First-principles data

HSE06+D3 predicts that C2N4O4Te3 [C2/c] (+2% uniaxial strain along [100]) has a longest distance from N to its first shell of neighbours of 1.899 Å.
HSE06+D3 predicts that C12H8N2O4 [P-1, triclinic] (at 2 GPa) has a longest distance from N to its first shell of neighbours of 1.337 Å and a change in volume of -9.471 %.
rVV10 predicts that C20H12F2N4O4 [C2/c, monoclinic] (+1% biaxial strain in the (100) plane) has a longest distance from N to its first shell of neighbours of 1.355 Å and a strain normal to the (100) plane of -1.320 %.
DFT (PBEsol) predicts that VNbZrN3 [Imm2, orthorhombic] (-2.4% biaxial strain in the (001) plane) has a longest distance from N to its first shell of neighbours of 2.277 Å and a strain normal to the (001) plane of 2.396 %.
r2SCAN+D3(BJ) gives C8H16N2O8S2 [P-1, triclinic] a longest distance from N to its first shell of neighbours of 1.037 Å.
HSE06+D3 predicts that C3H8ClNO4 [P21/c, monoclinic] (at 3 GPa) has a longest distance from N to its first shell of neighbours of 1.027 Å and a change in volume of -11.99 %.
HSE06 hybrid DFT predicts that ZrYNO2 [I212121, orthorhombic] (at 8 GPa) has a longest distance from N to its first shell of neighbours of 2.296 Å and a change in volume of -3.933 %.
HSE06+D3 gives nitrogen [Immm, orthorhombic] a longest distance from N to its first shell of neighbours of 1.102 Å.